DFT results

SevenNet-l3i5 (machine-learned potential) run on RbLi2F3 (space group Immm), (100) surface, 5.8 Å film finished: γ_surf = 0.38 J/m2
PBEsol run on MgCdZn4O6(100) surface (space group C2/m), 19.5 Å thin film finished: γ_surf = 0.94 J/m2